Relaxed structures from a DFT study of these cases, among others:
- the reaction 1/2 I2(g) → I(surface) on initially bare Nb(110), after adsorbing 1.1 I per nm²
- the reaction I(g) → I(surface) on initially bare Nb(110), after adsorbing 1.1 I per nm²
- the reaction HI(g) → I(surface) + 1/2 H2(g) on initially bare Nb(110), after adsorbing 1.1 I per nm²
- the removal of one surface atom as Nb(g) on initially bare Nb(110), after adsorbing 1.1 I per nm²
- the removal of one surface atom as Nb(g) on bare Nb(110)
- the reaction 1/2 I2(g) → I(surface) on initially bare Nb(110), after adsorbing 3.3 I per nm²
- the reaction I(g) → I(surface) on initially bare Nb(110), after adsorbing 3.3 I per nm²
- the reaction HI(g) → I(surface) + 1/2 H2(g) on initially bare Nb(110), after adsorbing 3.3 I per nm²

They can include metastable forms and reference structures, such as a clean host or a free molecule. Learned potentials proposed many of the starting structures, and made any amorphous part.

The surface at one coverage (INb60), relaxed in r2SCAN+rVV10 with the first 24 atoms held:
61
Lattice="10.925 0 0 -3.9727 8.4274 0 0 0 29" pbc="T T F"
Nb 1.49 0.702 2
Nb 6.952 0.702 2
Nb -0.993 2.107 2
Nb 4.469 2.107 2
Nb 1.986 3.511 2
Nb 7.449 3.511 2
Nb -0.497 4.916 2
Nb 4.966 4.916 2
Nb -2.98 6.321 2
Nb 2.483 6.321 2
Nb 0 7.725 2
Nb 5.463 7.725 2
Nb 0 0 4.329
Nb 5.463 0 4.329
Nb 2.979 1.405 4.329
Nb 8.442 1.405 4.329
Nb 0.497 2.809 4.329
Nb 5.959 2.809 4.329
Nb -1.986 4.214 4.329
Nb 3.476 4.214 4.329
Nb 0.993 5.618 4.329
Nb 6.456 5.618 4.329
Nb -1.49 7.023 4.329
Nb 3.973 7.023 4.329
Nb 1.478 0.697 6.648
Nb 4.481 2.112 6.647
Nb 1.989 3.513 6.637
Nb -0.508 4.91 6.646
Nb 4.971 4.92 6.65
Nb 2.494 6.327 6.646
Nb 7.94 6.317 6.65
Nb -0.002 7.723 6.637
Nb 6.963 0.708 6.656
Nb 9.921 2.102 6.656
Nb 7.451 3.504 6.664
Nb 5.46 7.733 6.664
Nb 0.524 2.821 8.933
Nb 1.462 8.415 8.932
Nb 2.98 1.404 8.954
Nb 8.441 1.406 9.044
Nb 5.969 2.813 9.004
Nb 3.488 4.219 8.975
Nb 8.928 4.209 9.004
Nb 0.993 5.618 8.954
Nb 6.455 5.619 9.009
Nb -1.502 7.017 8.975
Nb 3.983 7.028 9.005
Nb 6.942 8.424 9.004
Nb 1.494 0.709 11.198
Nb 4.463 2.1 11.197
Nb 1.995 3.515 11.211
Nb -0.49 4.914 11.198
Nb 4.976 4.92 11.238
Nb 2.476 6.323 11.198
Nb 7.934 6.318 11.238
Nb -0.008 7.72 11.21
Nb 6.824 0.64 11.256
Nb -0.867 2.17 11.256
Nb 7.433 3.543 11.28
Nb 5.476 7.697 11.28
I 8.44 1.407 13.463

The surface at one coverage (I3Nb60), relaxed in r2SCAN+rVV10 with the first 24 atoms held:
63
Lattice="10.925 0 0 -3.9727 8.4274 0 0 0 29" pbc="T T F"
Nb 1.49 0.702 2
Nb 6.952 0.702 2
Nb -0.993 2.107 2
Nb 4.469 2.107 2
Nb 1.986 3.511 2
Nb 7.449 3.511 2
Nb -0.497 4.916 2
Nb 4.966 4.916 2
Nb -2.98 6.321 2
Nb 2.483 6.321 2
Nb 0 7.725 2
Nb 5.463 7.725 2
Nb 0 0 4.329
Nb 5.463 0 4.329
Nb 2.979 1.405 4.329
Nb 8.442 1.405 4.329
Nb 0.497 2.809 4.329
Nb 5.959 2.809 4.329
Nb -1.986 4.214 4.329
Nb 3.476 4.214 4.329
Nb 0.993 5.618 4.329
Nb 6.456 5.618 4.329
Nb -1.49 7.023 4.329
Nb 3.973 7.023 4.329
Nb 6.944 0.701 6.643
Nb -0.985 2.111 6.644
Nb 1.979 3.506 6.645
Nb 4.972 4.92 6.645
Nb 7.937 6.317 6.643
Nb 0.009 7.727 6.644
Nb 1.489 0.706 6.659
Nb 4.47 2.101 6.659
Nb 7.445 3.519 6.657
Nb -0.494 4.91 6.658
Nb 2.482 6.327 6.658
Nb 5.463 7.721 6.659
Nb 8.44 1.414 8.901
Nb 3.476 4.214 8.905
Nb -1.487 7.015 8.9
Nb 0.001 0.001 8.986
Nb 5.463 0.001 9.015
Nb 2.985 1.399 8.988
Nb 0.502 2.802 9.02
Nb 5.956 2.816 8.987
Nb -1.987 4.215 8.984
Nb 0.997 5.614 8.987
Nb 6.45 5.628 9.017
Nb 3.968 7.029 8.987
Nb 1.517 0.643 11.23
Nb 4.448 2.148 11.229
Nb 7.461 3.484 11.22
Nb -0.51 4.95 11.222
Nb 2.505 6.284 11.228
Nb 5.435 7.788 11.229
Nb 7.057 0.773 11.26
Nb 9.82 2.067 11.264
Nb 2.1 3.559 11.266
Nb 4.853 4.873 11.265
Nb -2.868 6.365 11.264
Nb -0.105 7.658 11.261
I 5.46 0.007 13.492
I 0.578 2.637 13.497
I 6.369 5.806 13.496

A gas (I3Nb, net moment 2 μB), relaxed in r2SCAN+rVV10:
4
I3Nb
Nb 0.089 0.011 -0.004
I 2.71 0.014 0.024
I -1.431 2.164 0.011
I -1.368 -2.188 -0.03

The surface at one coverage (I4Nb60), relaxed in r2SCAN+rVV10 with the first 24 atoms held:
64
Lattice="10.925 0 0 -3.9727 8.4274 0 0 0 29" pbc="T T F"
Nb 1.49 0.702 2
Nb 6.952 0.702 2
Nb -0.993 2.107 2
Nb 4.469 2.107 2
Nb 1.986 3.511 2
Nb 7.449 3.511 2
Nb -0.497 4.916 2
Nb 4.966 4.916 2
Nb -2.98 6.321 2
Nb 2.483 6.321 2
Nb 0 7.725 2
Nb 5.463 7.725 2
Nb 0 0 4.329
Nb 5.463 0 4.329
Nb 2.979 1.405 4.329
Nb 8.442 1.405 4.329
Nb 0.497 2.809 4.329
Nb 5.959 2.809 4.329
Nb -1.986 4.214 4.329
Nb 3.476 4.214 4.329
Nb 0.993 5.618 4.329
Nb 6.456 5.618 4.329
Nb -1.49 7.023 4.329
Nb 3.973 7.023 4.329
Nb 1.497 0.706 6.656
Nb 6.959 0.706 6.656
Nb -0.993 2.107 6.654
Nb 4.47 2.107 6.654
Nb 1.98 3.509 6.656
Nb 7.442 3.509 6.656
Nb -0.49 4.919 6.656
Nb 4.973 4.919 6.656
Nb -2.979 6.321 6.654
Nb 2.483 6.321 6.654
Nb -0.007 7.722 6.656
Nb 5.456 7.723 6.656
Nb 0.001 0.002 9.002
Nb 5.463 0.002 9.002
Nb 3.011 1.42 8.963
Nb 8.474 1.42 8.962
Nb 0.466 2.796 8.963
Nb 5.928 2.796 8.963
Nb -1.986 4.215 9.002
Nb 3.477 4.215 9.002
Nb 1.025 5.634 8.962
Nb 6.487 5.634 8.963
Nb -1.52 7.01 8.963
Nb 3.942 7.01 8.963
Nb 1.565 0.742 11.214
Nb 7.027 0.742 11.213
Nb 1.914 3.476 11.213
Nb 7.376 3.476 11.213
Nb -0.422 4.956 11.213
Nb 5.041 4.956 11.213
Nb -0.072 7.689 11.213
Nb 5.39 7.689 11.213
Nb -0.992 2.109 11.346
Nb 4.471 2.109 11.346
Nb -2.978 6.323 11.346
Nb 2.485 6.323 11.346
I 0.001 0.002 13.481
I 5.464 0.002 13.481
I -1.985 4.216 13.481
I 3.477 4.216 13.481

The surface at one coverage (I6Nb60), relaxed in r2SCAN+rVV10 with the first 24 atoms held:
66
Lattice="10.925 0 0 -3.9727 8.4274 0 0 0 29" pbc="T T F"
Nb 1.49 0.702 2
Nb 6.952 0.702 2
Nb -0.993 2.107 2
Nb 4.469 2.107 2
Nb 1.986 3.511 2
Nb 7.449 3.511 2
Nb -0.497 4.916 2
Nb 4.966 4.916 2
Nb -2.98 6.321 2
Nb 2.483 6.321 2
Nb 0 7.725 2
Nb 5.463 7.725 2
Nb 0 0 4.329
Nb 5.463 0 4.329
Nb 2.979 1.405 4.329
Nb 8.442 1.405 4.329
Nb 0.497 2.809 4.329
Nb 5.959 2.809 4.329
Nb -1.986 4.214 4.329
Nb 3.476 4.214 4.329
Nb 0.993 5.618 4.329
Nb 6.456 5.618 4.329
Nb -1.49 7.023 4.329
Nb 3.973 7.023 4.329
Nb 1.506 0.667 6.648
Nb 6.936 0.737 6.648
Nb 9.933 2.086 6.636
Nb 2.001 3.497 6.636
Nb -0.48 4.88 6.648
Nb 4.95 4.95 6.648
Nb 7.947 6.299 6.636
Nb 0.014 7.71 6.636
Nb 4.464 2.13 6.683
Nb 7.433 3.53 6.686
Nb 2.477 6.344 6.683
Nb 5.447 7.744 6.686
Nb 0.547 2.701 8.938
Nb -1.44 6.915 8.938
Nb 5.445 0.055 8.984
Nb 3.005 1.37 8.951
Nb 8.411 1.452 8.988
Nb 5.922 2.886 9.001
Nb 8.949 4.171 8.952
Nb 3.458 4.269 8.984
Nb 1.019 5.584 8.951
Nb 6.424 5.665 8.988
Nb 3.936 7.099 9.001
Nb 6.963 8.384 8.952
Nb 1.582 0.505 11.109
Nb -0.404 4.719 11.109
Nb 4.432 2.223 11.211
Nb 7.385 3.612 11.214
Nb 2.446 6.436 11.211
Nb 5.399 7.825 11.214
Nb 6.896 0.82 11.43
Nb -0.947 2.034 11.38
Nb 2.013 3.431 11.377
Nb 4.91 5.034 11.43
Nb -2.933 6.248 11.38
Nb 0.026 7.645 11.377
I 4.924 0.738 13.62
I 0.989 1.768 13.563
I 8.215 2.285 13.624
I 2.938 4.953 13.62
I -0.997 5.982 13.563
I 6.229 6.499 13.624

The surface at one coverage (I9Nb60), relaxed in r2SCAN+rVV10 with the first 24 atoms held:
69
Lattice="10.925 0 0 -3.9727 8.4274 0 0 0 29" pbc="T T F"
Nb 1.49 0.702 2
Nb 6.952 0.702 2
Nb -0.993 2.107 2
Nb 4.469 2.107 2
Nb 1.986 3.511 2
Nb 7.449 3.511 2
Nb -0.497 4.916 2
Nb 4.966 4.916 2
Nb -2.98 6.321 2
Nb 2.483 6.321 2
Nb 0 7.725 2
Nb 5.463 7.725 2
Nb 0 0 4.329
Nb 5.463 0 4.329
Nb 2.979 1.405 4.329
Nb 8.442 1.405 4.329
Nb 0.497 2.809 4.329
Nb 5.959 2.809 4.329
Nb -1.986 4.214 4.329
Nb 3.476 4.214 4.329
Nb 0.993 5.618 4.329
Nb 6.456 5.618 4.329
Nb -1.49 7.023 4.329
Nb 3.973 7.023 4.329
Nb 1.538 0.721 6.61
Nb 7.418 3.499 6.63
Nb -0.479 4.892 6.641
Nb -2.974 6.313 6.63
Nb 2.469 6.319 6.638
Nb 6.933 0.699 6.652
Nb 4.453 2.129 6.669
Nb 9.942 2.079 6.652
Nb 2.001 3.524 6.698
Nb 4.943 4.928 6.707
Nb 0.017 7.734 6.665
Nb 5.465 7.711 6.663
Nb 0.085 0.002 8.892
Nb 8.47 1.436 8.887
Nb 8.938 4.177 8.882
Nb -1.494 6.987 8.904
Nb 5.445 0.022 9.027
Nb 0.516 2.787 8.999
Nb 5.932 2.826 9.005
Nb 1.001 5.612 9.008
Nb 6.44 5.588 8.956
Nb 3.93 7.009 9.025
Nb 2.969 1.426 9.057
Nb 3.456 4.225 9.087
Nb 7.025 0.763 11.06
Nb 7.457 3.51 11.25
Nb -2.849 6.142 11.216
Nb -0.119 7.719 11.173
I 5.651 7.745 11.201
Nb 1.984 3.552 11.343
Nb -0.489 4.854 11.281
Nb 1.546 0.649 11.424
Nb 9.829 2.213 11.396
Nb 4.87 4.873 11.391
Nb 4.446 2.119 11.519
Nb 2.44 6.324 11.485
I 5.498 0.049 13.367
Nb 8.858 4.322 13.538
I 2.573 2.131 13.727
I 6.175 3.431 13.758
I 0.6 5.081 13.873
I 4.071 6.143 13.908
I -2.707 7.162 13.868
I 9.645 1.672 14.172
I 8.64 4.551 16.428

The surface at one coverage (I9Nb60), relaxed in r2SCAN+rVV10 with the first 24 atoms held:
69
Lattice="10.925 0 0 -3.9727 8.4274 0 0 0 29" pbc="T T F"
Nb 1.49 0.702 2
Nb 6.952 0.702 2
Nb -0.993 2.107 2
Nb 4.469 2.107 2
Nb 1.986 3.511 2
Nb 7.449 3.511 2
Nb -0.497 4.916 2
Nb 4.966 4.916 2
Nb -2.98 6.321 2
Nb 2.483 6.321 2
Nb 0 7.725 2
Nb 5.463 7.725 2
Nb 0 0 4.329
Nb 5.463 0 4.329
Nb 2.979 1.405 4.329
Nb 8.442 1.405 4.329
Nb 0.497 2.809 4.329
Nb 5.959 2.809 4.329
Nb -1.986 4.214 4.329
Nb 3.476 4.214 4.329
Nb 0.993 5.618 4.329
Nb 6.456 5.618 4.329
Nb -1.49 7.023 4.329
Nb 3.973 7.023 4.329
Nb 1.537 0.719 6.611
Nb 7.418 3.498 6.631
Nb -0.48 4.892 6.642
Nb -2.975 6.312 6.631
Nb 2.467 6.322 6.638
Nb 6.932 0.701 6.65
Nb 4.452 2.131 6.668
Nb 9.942 2.076 6.653
Nb 1.999 3.526 6.696
Nb 4.941 4.929 6.705
Nb 0.016 7.736 6.665
Nb 5.463 7.711 6.663
Nb 8.466 1.435 8.89
Nb 8.934 4.174 8.884
Nb -1.498 6.986 8.905
Nb -3.893 8.426 8.893
Nb 5.441 0.024 9.026
Nb 0.514 2.787 8.999
Nb 5.928 2.825 9.005
Nb 0.996 5.614 9.008
Nb 6.434 5.586 8.956
Nb 3.924 7.01 9.024
Nb 2.964 1.427 9.056
Nb 3.451 4.226 9.085
Nb 7.016 0.763 11.064
Nb -2.858 6.138 11.215
Nb -0.128 7.72 11.171
I 5.644 7.744 11.201
Nb 7.449 3.508 11.25
Nb 1.975 3.552 11.338
Nb -0.496 4.853 11.283
Nb 1.539 0.643 11.425
Nb 9.824 2.211 11.397
Nb 4.86 4.873 11.389
Nb 4.438 2.119 11.52
Nb 2.431 6.325 11.484
I 5.483 0.044 13.367
Nb 8.847 4.321 13.539
I 2.562 2.132 13.724
I 6.164 3.427 13.757
I 0.587 5.08 13.879
I 4.059 6.142 13.907
I -2.715 7.162 13.866
I 9.632 1.67 14.174
I 8.617 4.555 16.428

A gas (INb, net moment 4 μB), relaxed in r2SCAN+rVV10:
2
INb
Nb -0.031 0.006 -1.324
I 0.031 -0.006 1.324

A gas (I5Nb), relaxed in r2SCAN+rVV10:
6
I5Nb
Nb 0 0 0
I 2.653 -0.03 0.026
I -1.286 2.32 -0.022
I -1.363 -2.279 -0.004
I -0.028 0.006 2.714
I 0.024 -0.017 -2.714

The surface at one coverage (I12Nb60), relaxed in r2SCAN+rVV10 with the first 24 atoms held:
72
Lattice="10.925 0 0 -3.9727 8.4274 0 0 0 29" pbc="T T F"
Nb 1.49 0.702 2
Nb 6.952 0.702 2
Nb -0.993 2.107 2
Nb 4.469 2.107 2
Nb 1.986 3.511 2
Nb 7.449 3.511 2
Nb -0.497 4.916 2
Nb 4.966 4.916 2
Nb -2.98 6.321 2
Nb 2.483 6.321 2
Nb 0 7.725 2
Nb 5.463 7.725 2
Nb 0 0 4.329
Nb 5.463 0 4.329
Nb 2.979 1.405 4.329
Nb 8.442 1.405 4.329
Nb 0.497 2.809 4.329
Nb 5.959 2.809 4.329
Nb -1.986 4.214 4.329
Nb 3.476 4.214 4.329
Nb 0.993 5.618 4.329
Nb 6.456 5.618 4.329
Nb -1.49 7.023 4.329
Nb 3.973 7.023 4.329
Nb 6.958 0.687 6.623
Nb 4.442 2.135 6.623
Nb 1.921 3.508 6.634
Nb 7.428 3.536 6.645
Nb -2.913 6.339 6.647
Nb 1.478 0.699 6.66
Nb 9.895 2.095 6.681
Nb -0.477 4.904 6.672
Nb 4.965 4.951 6.662
Nb 2.503 6.279 6.666
Nb 0.029 7.698 6.678
Nb 5.484 7.703 6.663
Nb 5.412 0.02 8.845
Nb 8.382 1.41 8.922
Nb 3.435 4.128 8.941
Nb 3.988 7 8.915
Nb 2.887 1.401 8.964
Nb 0.447 2.804 8.987
Nb 5.924 2.799 8.987
Nb -1.976 4.223 9.035
Nb 6.571 5.603 8.972
Nb -1.471 6.997 9.02
Nb 6.908 8.345 9.012
Nb 1.068 5.588 9.088
Nb 6.826 0.518 10.94
I 4.963 4.986 11.133
Nb 9.89 2.109 11.217
Nb -0.11 7.82 11.208
Nb 1.393 0.725 11.334
Nb 4.372 2.007 11.298
Nb 1.867 3.421 11.317
Nb 7.419 3.386 11.411
Nb -2.823 6.225 11.385
Nb -0.571 4.802 11.559
I 1.989 6.356 12.291
I 5.838 8.384 13.081
I 6.303 1.405 13.593
I -1.489 8.046 13.767
Nb 0.685 2.043 13.919
Nb 8.862 2.662 13.887
I 3.266 3.319 13.851
I 7.1 4.966 13.857
I -0.239 4.656 14.523
Nb 9.904 0.575 15.782
I 3.724 7.242 15.912
I 1.161 2.073 16.747
I 8.265 2.593 16.724
I 7.355 6.895 16.925

A gas (I2Nb, net moment 3 μB), relaxed in r2SCAN+rVV10:
3
I2Nb
Nb 0.001 0.007 -0.189
I 2.635 -0.021 0.111
I -2.636 0.015 0.078
